DFT results

According to r2SCAN, Mg7Si8O22(O2) (space group C2/m) has a volume of 11.6 Å³ per atom.
At the PBEsol level, InPt$_6$Sn (space group P4/mmm) shows a calculated density of 18.24 g cm⁻³, a decomposition energy (negative if stable) of -3 meV per atom and a DOS at E$_F$ of 0.54 per eV per atom.
According to r2SCAN+U, CuMgPt2O6 (space group Cmmm) has a volume of 10.8 Å³ per atom.
According to r2SCAN, the O$_7$Ti$_3$Zn (11-20) surface (space group R3) has a γ$_{surf}$ of 0.95 J/m2.
According to r2SCAN, the (113) surface of Mn2Si3 (space group P-4c2) has a γ$_{surf}$ of 1.50 J/m2.
According to r2SCAN+rVV10, Ga$_2$Mg$_3$Te$_4$ (space group I4$_1$/amd) has an elastic shear modulus of 16 GPa and a Young's modulus E of 43 GPa.
According to r2SCANh, Bi$_3$NbO$_7$ (space group P-1) (remark: without LO-TO splitting) has a top zone-centre optical mode of 821 cm^-1.
According to PBEsol, the NSc$_3$Zn (1 1 0) surface (space group Pm-3m) has a γ$_{surf}$ of 1.74 J/m2.
At the Meep, on r2SCAN with the gap of HSE06 level, GdRb$_2$S$_4$Y (space group R-3m) shows an extinction ratio of the wire-grid polariser at a wavelength of 193 nm of 28.7 dB and a transmittance of the wire-grid polariser at a wavelength of 193 nm of 27 %.
At the r2SCAN level, the CrB-type BMn (1 1 1) surface shows a workfunction of 4.84 eV.
At the r2SCAN level, SbTe$_3$Y$_4$ (space group P-3m1) shows an elastic shear modulus of 35 GPa and a Young's modulus E of 89 GPa.
At the HSE06 level, BiO$_3$Tl (space group R3c) shows a magnetization M of 0.00 μ_B/atom.
At the r2SCAN level, AgCdP (space group F-43m) shows a calculated density of 6.86 g cm⁻³, a decomposition energy (negative if stable) of 127 meV per atom, a cohesive energy per atom of 2.45 eV atom⁻¹ and a DOS at E$_F$ of 0.02 per eV per atom.
At the r2SCAN+U with the gap of HSE06, with independent particles level, O$_{11}$Ti$_3$V$_2$ (space group C2) shows an extinction coefficient k of the film at 248 nm of 1.36 and an optical constant n of the film at a wavelength of 248 nm of 2.92.
According to AMSET (on r2SCAN's bands), GeS$_2$Sn (space group Pmc2$_1$) (wavelength: 670, thickness: 2500, diameter: 30, bias: 5, gap: HSE06, bands: semilocal) has a μ$_n$ (photodiode) of 82.6 cm2/V·s and a photodiode hole mobility μ$_h$ of 61.6 cm2/V·s.
At the linear response in r2SCAN level, Mo$_2$Sc (space group P6$_3$/mmc) shows a λ$_{ep}$ of 0.73.
According to HSE06, AcKS$_2$ (space group P6$_3$/mmc) has a calculated VBM–CBM gap of 3.66 eV.
According to r2SCAN+U, MnO$_2$Tl (space group P-1) has a calculated density of 6.70 g cm⁻³ and a decomposition energy (negative if stable) of 22 meV per atom.
At the the Boltzmann equation for a metal (r2SCAN, scaled by Ziman's formula, with PBEsol's spin-orbit correction) level, Hf$_6$O (space group R-3) shows a phonon contribution to the resistivity at 77 K from Ziman's formula with the r2SCAN functional and any spin-orbit coupling (SOC) correction of 11.55 μΩ·cm.
According to r2SCAN, CuLaOS (space group P4/nmm) has a calculated density of 6.15 g cm⁻³, a decomposition energy (negative if stable) of -21 meV per atom and a cohesive energy per atom of 5.67 eV atom⁻¹. Experimentally, it has a density of 6.14 g/cm³ (measured density).
At the r2SCAN level, B$_2$CaO$_6$Zr (space group R-3) shows a formation energy of -3.17 eV atom⁻¹.
According to r2SCAN, the Be$_2$Ni$_3$Si (10-12) surface (space group P-3m1) (no spin) has a γ$_{surf}$ of 1.99 J/m2.
According to r2SCAN's bands fitted to HSE06's (with spin-orbit coupling), chalcopyrite GaInP$_2$ (temperature: 300, bands: hse06, carriers: holes, doping: 19) has an energy gap E$_g$ of the band structure used, at the HSE06+SOC level of 2.02 eV.
According to r2SCAN+rVV10, CdIn$_2$N$_4$Sn (space group Pmn2$_1$) has a formation energy of -0.05 eV atom⁻¹.